Computed values

cubic aluminum antimonide, Zn dopant on an Al site (Zn_Al), N_defect = 1e20 cm^-3, charge state -1, free-carrier scattering omitted by PBEsol (partly with r²SCAN force constants) + T-matrix and Boltzmann transport (remark: the same calculation in r2SCAN missed its lab check on dopants that give free carriers) => κL (300 K, defect mass perturbation only) 35.7 W/(m·K)
gaseous Ru(OH), name: hydroxoruthenium by ωB97M-V without VV10//ωB97X-D3(BJ) => μ 3.31 D
chlorinated monoclinic HfO2(-111), with 2.3 terminal Cl and 6.9 bridging Cl per nm², one impact of a neutral 25 eV Ar atom, incident along the normal, aimed at a point 0.1 Å from the highest atom, which is Cl, on a line that passes 0.07 Å from Cl 2.1 Å above the top and 0.70 Å from Hf 0.2 Å below the top, slab at 0 K, depths below the host's highest atom, negative above it by r²SCAN molecular dynamics (remark: one trajectory, not a mean) => E_kin of the projectile at 78.6 fs 0.56 eV, E_kin of the projectile at 115.4 fs 0.56 eV, E_kin of the projectile at 154.4 fs 0.56 eV, E_kin of the projectile at 193.4 fs 0.55 eV
amorphous Al2O3 film surface with an areal OH density of 7.2/nm², MoCl5 adsorbed on a full inhibitor layer of pivalic acid (bound by tBuCOOH + OH* → C5H9O2* + H2O; 3.6 per nm²), less one molecule per cell,, cell footprint 1.11 nm², gas pressure set to 10 Pa by transition-state theory on rev-vdW-DF2//r²SCAN+rVV10 (remark: not checked against measurements; one patch of a glass that a learned potential made; the slab has a lower form; with estimated vibrations) => log10 θ_mol,eq (fractional, non-reactive) at 400 °C -8.2
a-SiO2 with 4.1 surface OH sites per nm², etch step (*O)3SiF + MeOH(g) → (*O)2SiF(OCH3) + *OH (MeOH breaking the Si-O back bond), reacting Si: initial d(Si-F) = 1.58 Å, d(Si-O) = 1.60, 1.61, 1.63 Å, 1.63 Å bond broken, 1.45 nm² supercell by HSE06-D3(BJ)//r²SCAN+rVV10 with a ωB97M-V cluster correction (remark: not checked against measurements; one patch of a glass that a learned potential made; one site of one small amorphous model; the reference surface relaxed to a lower form; the surface is metastable, as it has a lower form) => ΔE_ads prior to reaction (< 0 when bound) -0.61 eV, relative energy of the product (separated reactants = 0) -1.13 eV
hcp Ru (11-23)[1-100] symmetrical tilt grain boundary containing Al, Ru-site substitution, solute areal density 1.21 nm⁻² by LAK + Landauer transport (remark: the same calculation in r2SCAN missed its lab check on pure metals' clean boundaries; may not be converged) => excess specific resistance relative to the clean boundary -0.011 fΩ m², Sharvin-corrected specific resistance 0.646 fΩ m², mean electron reflectivity 53.0 %, area-normalised Landauer conductance, G/A 0.8215 ×10¹⁵ S/m²
gas-phase reaction CH3C(CH2)NCH2 → CH3CCH2 + CH2N by r²SCAN-D4//PBE0-D3(BJ) (remark: not checked against measurements) => heat of reaction, ΔH, at 298 K 325.2 kJ mol⁻¹
the gas-phase dissociation CH3CHF2 → CHF2CH2 + H, parent molecule: 1,1-difluoroethane by CCSD(T)//ωB97X-D3(BJ) (remark: not checked against measurements) => bond dissociation energy D_0 4.45 eV
zincite (zinc oxide), interstitial Co (Co_i), at the lowest point of the migration energy curve by GGA-PBEsol (remark: a rival form or path lies close; the supercell may bias an open shell's anisotropy; not checked against measurements) => lowest eigenvalue of the elastic dipole tensor in charge state +2, with the Fermi level at the VBM (positive for lattice expansion) 9.3 eV, elastic dipole P_mid (intermediate eigenvalue, positive for outward expansion of the crystal), charge +2, EF = VBM 14.0 eV, P_max(q = +2, EF = E_VBM), largest eigenvalue of the elastic dipole tensor (positive = expansion) 14.0 eV
a shorted capacitor of tetragonal (P4mm) BaTiO3 (001) between VN(001) electrodes, 17 cation planes thick, ending in BaO, rock-salt VN strained to fit the film, abrupt single-domain model by RPBE on r²SCAN+rVV10 geometries (remark: the same calculation in HSE06 missed its lab check; carriers spilled into the film in r2SCAN+rVV10, so barriers and fields reflect a pinned band edge, not the interface) => conduction-band offset from the electrode Fermi level (P away from the interface) -0.42 eV, electron Schottky barrier height with polarization pointing toward the interface 0.05 eV, hole injection barrier at the electrode from which the polarization points away 2.34 eV, EF − EV at the interface that the polarisation points towards 1.87 eV
Mo(NMe2)4 adsorbed on bare Cu(111), molecular adsorbate, areal density 0.67 nm⁻² by r²SCAN+rVV10 => surface deformation energy 0.36 eV, ΔE_def of the adsorbate 2.61 eV, adsorbate-surface interaction energy E_int at the adsorbed geometry -4.86 eV, nonlocal dispersion contribution to the adsorption energy -1.22 eV
amorphous InGaZnO4 film surface with an areal OH density of 6.9/nm², reaction O-H* + Hf(NMe2)4 → O-Hf(NMe2)3* + HNMe2 (Hf(NMe2)4 = tetrakis(dimethylamido)hafnium) at a full inhibitor layer of butanethiol (bound by BuSH + OH* → C4H9S* + H2O; 5.2 per nm²), less one molecule per cell,, cell footprint 1.16 nm², gas pressure set to 10 Pa by transition-state theory on HSE06-D3(BJ)//r²SCAN+rVV10 (remark: not checked against measurements; a surface atom is drawn up, over an unknown barrier; an unconfirmed saddle; one patch of a glass that a learned potential made; the slab has a lower form; with estimated vibrations) => activation energy for reaction out of the adsorbed state from the Arrhenius equation at 250 °C 1.56 eV, log10 of the rate constant from the adsorbed state in s⁻¹ at 250 °C -5.0, common logarithm of the rate coefficient for the reverse process (per second) at 250 °C 8.6, log10 of the reactive sticking coefficient at 250 °C -19.2
Y/Ta co-substituted Pca2₁ HfO2 (Y on 12.5% of cation sites, Ta on 12.5% of cation sites), stress-free, one Hf24Y4Ta4O64 SQS, monodomain, 1 = long axis, 3 = polarization direction with fluorite as the nonpolar reference by DFT-LDA (remark: not checked against measurements) => stiffness tensor element c44 91 GPa, stiffness tensor element c55 94 GPa, stiffness tensor element c66 136 GPa
A-lanthanum oxide, defect pair of interstitial H and interstitial H (H_i–H_i), q = +2, 4-fold coordinated O site, host O–La bond lengths 2.37–2.45 Å by r²SCAN (remark: such values missed their lab check) => O 1s initial-state CLS (binding-energy scale, perfect-crystal reference) of one atom at a distance of 0.3 Å from the defect centre 0.72 eV, initial-state contribution to the O 1s XPS binding-energy shift from the pristine crystal, averaged over 2 atoms 2.6 Å from the defect centre 1.67 eV, O 1s initial-state CLS (binding-energy scale, perfect-crystal reference) of one atom at a distance of 3.2 Å from the defect centre 0.16 eV, O 1s initial-state CLS (binding-energy scale, perfect-crystal reference) of one atom at a distance of 3.4 Å from the defect centre 0.37 eV, O 1s initial-state CLS (binding-energy scale, perfect-crystal reference) of one atom at a distance of 3.6 Å from the defect centre 0.27 eV, initial-state contribution to the O 1s XPS binding-energy shift from the pristine crystal, averaged over 2 atoms 3.7 Å from the defect centre 0.34 eV
gaseous V(NMe2), name: (dimethylamido)vanadium by B2GP-PLYP-D3(BJ)//ωB97X-D3(BJ) (remark: not checked against measurements) => ionization energy without geometry relaxation 6.15 eV, IP_ad 6.05 eV, electron affinity (vertical) 0.51 eV, adiabatic EA 0.57 eV, negative-ion vertical detachment energy 0.59 eV
gas-phase dissociative electron attachment e⁻ + NHiPr → NiPr + H⁻, parent molecule: isopropylaminyl radical by B2GP-PLYP-D3(BJ)//ωB97X-D3(BJ) (remark: not checked against measurements) => 0 K thermochemical threshold energy 3.06 eV